DFT results

amorphous indium-gallium oxide (1:1 In:Ga), In atom (bonded to 6 O; 3.73 Å from the defect) at an O vacancy holding one H (charge -1; as H on metal; the missing O was bonded to 1 In and 2 Ga; nearest metals Ga at 1.9 Å, Ga at 2.0 Å, In at 2.2 Å, In at 3.1 Å and Ga at 3.2 Å)
functional: HSE06 on r2SCAN geometries
remark: such values missed their lab check, which had only other elements; a learned potential made the glass; it may ionize in a larger cell; metals trap two of the electrons, and in HSE06 such forms are almost never as stable as charge +1
C_Q (e²qQ/h) of ¹¹⁵In: -169 MHz

amorphous HfO2 with 6.7 OH per nm², reaction O-H* + HfCp(NMe2)3 → O-Hf(C5H5)(NMe2)2* + HNMe2 (HfCp(NMe2)3 = (cyclopentadienyl)tris(dimethylamido)hafnium) at a full inhibitor layer of acetylacetone (enol) (bound by Hacac + OH* → C5H7O2* + H2O; 3.3 per nm²), less one molecule per cell,, 1.19 nm² cell
functional: r2SCAN+rVV10
remark: a surface atom is drawn up, over an unknown barrier; an unconfirmed saddle; one patch of a glass that a learned potential made
Bader atomic charge of the O atom taking part in the reaction, at the transition state: -1.33 e
Bader atomic charge of the H atom taking part in the reaction, at the transition state: 0.57 e
Bader atomic charge of the Hf atom taking part in the reaction, at the transition state: 2.41 e
Bader atomic charge of the N atom taking part in the reaction, at the transition state: -1.23 e

gas-phase proton-transfer reaction AlF3 + HI → AlF2I + HF
functional: CCSD(T)//ωB97X-D3(BJ)
298 K reaction enthalpy: 38.5 kJ mol⁻¹

bare buckled-dimer Ge(100), p(2×2) cell, following fluorine adsorption to 15.6 × 10¹⁴ cm⁻², surface unit cell of 1.28 nm²
functional: HSE06//r2SCAN+rVV10
remark: a rebuilt layer, which a real surface needn't reach; r2SCAN+rVV10 missed its lab check on level shifts
Ev of the slab relative to E_vac: -8.05 eV
CBM of the slab vs. vacuum: -6.15 eV

(2×2)-O_fcc/Ir(111) at θ_O = 0.25, O atom (bonded to N) of intact adsorbed N2O, surface coverage 0.98 nm⁻²
functional: RPBE ΔSCF on r2SCAN+rVV10 geometries
remark: not checked against measurements; at best metastable, as a reacted form is lower
chemical shift of the oxygen 1s binding energy relative to oxygen bonded to nitrogen in N2O vapour, corrected by adding the work function of the adsorbate-free surface: -2.84 eV

Si(100)-(2×1) with one NH2 and one H per dimer, all NH2 on the same side of the dimer row, reaction N-H* + HfCl4 → N-HfCl3* + HCl (first ligand exchange), surface cell area 1.18 nm²
functional: rev-vdW-DF2//r2SCAN+rVV10
remark: not checked against measurements
adsorption energy before reaction, E(adsorbed) − E(separated): -1.58 eV
reaction energy with both reactants and products at infinite separation: 0.47 eV
reaction energy from separated reactants to separated products, best site found: 0.01 eV
reaction energy from separated reactants to adsorbed products, before desorption: -0.65 eV
desorption energy of the gas-phase product: 1.12 eV

InGaZnO4 in the amorphous phase, In atom (with a share of the trapped electrons; neighbours O at 2.13, 2.16, 2.16 and 2.37 Å; nearest metal Zn at 2.58 Å; 4.56 Å from the defect) at interstitial H (charge -1; as a hydroxyl; nearest metals Ga at 2.5 Å, Ga at 2.5 Å, Zn at 2.6 Å, Zn at 3.0 Å and In at 3.3 Å)
functional: r2SCAN ΔSCF
remark: not checked against measurements; a learned potential made the glass; it may ionize in a larger cell; metals trap two of the electrons, and in HSE06 such forms are almost never as stable as charge +1; includes a lasting rearrangement of the glass; without the cell's charged background, about 0.2 eV higher per unit of positive charge
XPS chemical shift ΔEb of the In 3d level relative to its mean in the defect-free film: -0.87 eV

gas-phase reaction Cd(NH2)2 → Cd(NH2) + NH2
functional: ωB97M-V//PBE0-D3(BJ)
remark: not checked against measurements
ΔH_diss(298 K) of the bond: 295.3 kJ mol⁻¹
ΔGr at 298 K and 1 bar: 250 kJ mol⁻¹
ΔGr at 500 K and 1 bar: 219 kJ mol⁻¹
ΔGr at 700 K and 1 bar: 188 kJ mol⁻¹